{"compound": "Ti2NbCN2", "space_group": "P-3m1", "system": "(10-10) surface, 7.9 Å film", "method": "optB88-vdW", "remark": "doubtful: it includes the strain energy of another functional's geometry", "specific surface energy [J m⁻²]": 2.89}
{"compound": "hexagonal close-packed rhenium", "system": "(112̄0)-oriented surface, 12.4 Å thick film", "method": "DFT-PBE", "remark": "doubtful: it includes the strain energy of another functional's geometry", "specific surface energy [J m⁻²]": 3.26}
{"compound": "cubic aluminum", "space_group": "Fm3̄m, No. 225", "system": "(1 1 1)-oriented surface, 9.3 Å thick film", "method": "PET-MAD-S 1.6 (machine-learned potential)", "specific surface energy [J m⁻²]": 1.02, "experimental value": "Al (Fm-3m): mean surface energy 1.08 J/m² (solid at melting point)"}
{"compound": "tetragonal K₄IrO₄", "space_group": "I4/m, No. 87", "system": "(1 0 0)-oriented surface, 7.8 Å thick film", "method": "DFT-PBEsol", "specific surface energy [J m⁻²]": 0.53}
{"compound": "epsilon-FeSi", "space_group": "P213", "system": "(001) surface, 8.8 Å film", "method": "DFT-PBEsol", "remark": "doubtful", "specific surface energy [J m⁻²]": 2.70}
{"compound": "BeZn2S2Se", "space_group": "Imm2", "system": "(010) surface, 22.2 Å film", "method": "revPBE+D3(BJ)", "remark": "doubtful: it includes the strain energy of another functional's geometry", "specific surface energy [J m⁻²]": 0.83}
{"compound": "trigonal W₂Mo", "space_group": "P3̄m1, No. 164", "system": "(101̄0)-oriented surface, 15.4 Å thick film", "method": "DFT (LDA)", "specific surface energy [J m⁻²]": 3.73}
{"compound": "bct indium", "system": "(0 0 1)-oriented surface, 6.9 Å thick film", "method": "DFT-PBE", "specific surface energy [J m⁻²]": 0.36, "experimental value": "In (I4/mmm): mean surface energy 0.63 J/m² (generally measured just below the melting point)"}
{"compound": "PtGe2", "space_group": "Pnnm", "system": "(001) surface, 5.8 Å film", "method": "DFT-PBEsol", "specific surface energy [J m⁻²]": 1.13}
{"compound": "orthorhombic dimolybdenum carbide", "system": "(0 0 1)-oriented surface, 5.2 Å thick film", "method": "MACE-MPA-0 (machine-learned potential)", "specific surface energy [J m⁻²]": 3.11}
{"compound": "monoclinic BiSbSTe₂", "space_group": "Pm, No. 6", "system": "(0 1 0)-oriented surface, 10.5 Å thick film", "method": "DFT (LDA)", "specific surface energy [J m⁻²]": 0.48}
{"compound": "monoclinic Ir₄ZnAlB₄", "space_group": "C2/m, No. 12", "system": "(1 1 0)-oriented surface, 5.7 Å thick film", "method": "DFT-PBEsol", "specific surface energy [J m⁻²]": 2.58}
{"compound": "orthorhombic TiPtSi₂", "space_group": "Pmc2₁, No. 26", "system": "(0 1 0)-oriented surface, 19.9 Å thick film", "method": "optB86b-vdW", "remark": "doubtful: it includes the strain energy of another functional's geometry", "specific surface energy [J m⁻²]": 1.83}
{"compound": "Hg3S2Te", "space_group": "P3m1", "system": "(11-20) surface, 8.5 Å film", "method": "PBE+D3(BJ)", "remark": "doubtful: it includes the strain energy of another functional's geometry", "specific surface energy [J m⁻²]": 0.25}
{"compound": "cubic ZnPt", "space_group": "P2₁3, No. 198", "system": "(0 0 1)-oriented surface, 4.9 Å thick film", "method": "PET-OMat-S (machine-learned potential)", "specific surface energy [J m⁻²]": 1.13}
{"compound": "B1 lutetium nitride", "system": "(0 0 1)-oriented surface, 7.0 Å thick film", "method": "TPSS", "remark": "doubtful: it includes the strain energy of another functional's geometry", "specific surface energy [J m⁻²]": 1.25}